Computed values

DFT-HSE06 run on monoclinic ZrO2, Ag at the Zr position (Ag_Zr), spin magnetic moments of 1 and 0 μB in charge states -2 and -3, respectively (remark: the host also self-traps holes; such values missed their lab check) finished: free-to-bound emission linewidth at 0 K (hole capture in charge state -3) = 0.42 eV
DFT-r2SCAN run on hexagonal La2O3, vanadium at the La position, spin magnetic moments of 2 and 3 μB in charge states 0 and -1, respectively (remark: one vibration describes it poorly; the host also self-traps holes; such values missed their lab check) finished: free-to-bound emission linewidth at 0 K (hole capture in charge state -1) = 0.39 eV
DFT-r2SCAN run on CdTe, Ag at the Cd position (Ag_Cd), spin magnetic moments of 1 and 0 μB in charge states 0 and -1, respectively (remark: depends on the cell's size; such values missed their lab check) finished: photoluminescence linewidth at 0 K for recombination of a conduction-band electron with the defect in charge state 0 = 0.07 eV
DD-r²SCAN run on β-Ga2O3 (space group C2/m, #12), Ca–H defect pair (Ca_Ga–H_i), Ga site type: 6 × O at mean 2.00 Å, spin polarization 1 μB at q = +1 and 0 μB at q = 0 (remark: such values missed their lab check) finished: photoluminescence linewidth at 0 K for recombination of a conduction-band electron with the defect in charge state +1 = 0.59 eV
DD-r²SCAN run on HfZrO4 (space group Pc, #7), Al at the Zr position (Al_Zr), spin magnetic moments of 1 and 0 μB in charge states 0 and -1, respectively (remark: the same atoms are lower as another defect; such values missed their lab check) finished: photoluminescence linewidth at 0 K for recombination of a conduction-band electron with the defect in charge state 0 = 0.58 eV
HISS run on α-Al2O3, La at the Al position (La_Al), spin magnetic moments of 2 and 1 μB in charge states +2 and +1, respectively (remark: such values missed their lab check) finished: photoluminescence linewidth at 0 K for recombination of a conduction-band electron with the defect in charge state +2 = 0.81 eV
DD-r²SCAN run on β-Si3N4, C–C defect pair (C_Si–C_Si), spin magnetic moments of 0 and 1 μB in charge states 0 and -1, respectively, metastable in charge state -1 (remark: one charge is never the lowest (negative U); the pair isn't bound at some charges; such values missed their lab check) finished: photoluminescence linewidth at 0 K for recombination of a conduction-band electron with the defect in charge state 0 = 0.58 eV, free-to-bound emission linewidth at 0 K (hole capture in charge state -1) = 0.86 eV
HISS run on diamond cubic Si (space group Fd-3m), N on Si's site next to Se on Si's site, net spin 0 μB at charge +1 and 1 μB at charge 0 (remark: depends on the cell's size; such values missed their lab check) finished: free-to-bound emission linewidth at 0 K (hole capture in charge state 0) = 0.06 eV
DD-r²SCAN run on MgO, Os at the Mg position (Os_Mg), spin magnetic moments of 3 and 2 μB in charge states +3 and +2, respectively (remark: such values missed their lab check) finished: free-to-bound emission linewidth at 0 K (hole capture in charge state +2) = 0.72 eV
DFT-HSE06 run on argutite (GeO2), Cd at the Ge position (Cd_Ge), spin magnetic moments of 1 and 0 μB in charge states -1 and -2, respectively (remark: such values missed their lab check) finished: photoluminescence linewidth at 0 K for recombination of a conduction-band electron with the defect in charge state -1 = 0.58 eV, free-to-bound emission linewidth at 0 K (hole capture in charge state -2) = 0.54 eV
DD-r²SCAN run on monoclinic HfO2 (space group P21/c), Mg on Hf's site next to a vacancy of O, on the O site with 3 Hf neighbours at a mean 2.08 Å, net spin 1 μB at charge -1 and 0 μB at charge -2, in a metastable form at charge -2 (remark: the host also self-traps holes; such values missed their lab check) finished: free-to-bound emission linewidth at 0 K (hole capture in charge state -2) = 0.51 eV
DFT-HSE06 run on tetragonal SrTiO3 (space group I4/mcm), Tc on Ti's site, net spin 2 μB at charge +1 and 3 μB at charge 0 (remark: depends on the cell's size; may include a distortion of the host itself; such values missed their lab check) finished: photoluminescence linewidth at 0 K for recombination of a conduction-band electron with the defect in charge state +1 = 0.58 eV
DFT-HSE06 run on ZnO, In–vacancy defect pair (In_Zn–V_O), spin magnetic moments of 1 and 0 μB in charge states +2 and +1, respectively (remark: one charge is never the lowest (negative U); the pair isn't bound at some charges; such values missed their lab check) finished: photoluminescence linewidth at 0 K for recombination of a conduction-band electron with the defect in charge state +2 = 0.37 eV
DFT-r2SCAN run on cubic Y2O3 (space group Ia-3, #206), Bi at the Y position (Bi_Y), Y sublattice position coordinated by 6 O atoms, mean separation 2.28 Å, total spin magnetization 0 μB (charge state -2), 1 μB (charge state -3), metastable state of the -3 defect (remark: one charge is never the lowest (negative U); one charge would lose its carrier to a band; the host also self-traps holes; such values missed their lab check) finished: free-to-bound emission linewidth at 0 K (hole capture in charge state -3) = 0.48 eV
DFT-r2SCAN run on zinc-blende GaSb (space group F-43m), Sb on Ga's site, net spin 0 μB at charge +2 and 1 μB at charge +1 (remark: such values missed their lab check) finished: photoluminescence linewidth at 0 K for recombination of a conduction-band electron with the defect in charge state +2 = 0.07 eV
DD-r²SCAN run on anatase TiO2, Cr at the Ti position (Cr_Ti), spin magnetic moments of 2 and 3 μB in charge states 0 and -1, respectively (remark: such values missed their lab check) finished: photoluminescence linewidth at 0 K for recombination of a conduction-band electron with the defect in charge state 0 = 0.64 eV